DFT results

ZnMoN<sub>2</sub> in P6<sub>3</sub>/mmc | PET-OMat, on slabs that it relaxed and DFT didn't | Wulff-averaged surface energy from slabs optimized solely with a machine-learned force field 1.62 J/m^2 | area fraction of the dominant facet family in the Wulff shape (slabs relaxed by MLIP only) 40 % | equilibrium morphology flatness (slabs optimized with a machine-learning force field alone) 1.4 | elongation of the equilibrium crystal shape from slabs relaxed only with a machine-learning interatomic potential 1 | equilibrium morphology sphericity from slabs optimized solely with a machine learning force field 0.91
LiBiSCl<sub>2</sub> in Cmcm | DFT (r2SCAN) | net magnetic moment μ 0.00 Bohr magnetons per atom
KMn<sub>2</sub>ScS<sub>4</sub> in P-3m1 | DFT (r2SCAN) | theoretical E<sub>g</sub>^dir 1.78 eV
Ho<sub>3</sub>Al<sub>10</sub> in Immm | DFT (PBE) | calculated density 5.00 g cm⁻³ | E<sub>hull</sub> (compound itself excluded from the hull) 45 meV/atom | total density of states (TDOS) at E<sub>F</sub> 0.30 per eV per atom
primitive tetragonal YRh<sub>4</sub>B<sub>4</sub> | DFT (r2SCAN) | formation energy from the elements -0.64 eV atom⁻¹
Li5MnO4 in Aea2 | DFT (r2SCAN) (remark: the magnetic order is undecided) | net magnetic moment μ 0.40 Bohr magnetons per atom
KMn5O10 in I4/m | r2SCAN+U (remark: the magnetic order is undecided) | largest atomic magnetic moment 3.24 μB | net magnetization 0.27 T | E(lowest non-FM order) − E(FM) -11 meV per magnetic atom
AlSbTe in R3 | r2SCANh | mean atomic volume 36.0 Å³/atom
Li10Hg2S7 in Fmm2 | DFT (r2SCAN) | formation energy from the elements -1.23 eV atom⁻¹
AlRhO<sub>2</sub>(OH)<sub>2</sub> in Pm | r2SCAN+rVV10 | calculated density 5.35 g cm⁻³ | E<sub>hull</sub> (compound itself excluded from the hull) 49 meV/atom | atomization energy per atom 4.96 eV atom⁻¹
RbEuS<sub>2</sub> in R-3m | DFT (PBE) | largest atomic magnetic moment 6.34 μB | net magnetization 0.60 T | magnitude of the spin polarisation P at the Fermi energy 100 % | E(lowest non-FM order) − E(FM) 1 meV per magnetic atom
CsAcMgTe<sub>3</sub> in Cmcm | DFT (r2SCAN) | calculated density 4.90 g cm⁻³ | E<sub>hull</sub> (compound itself excluded from the hull) 7 meV/atom | atomization energy per atom 3.67 eV atom⁻¹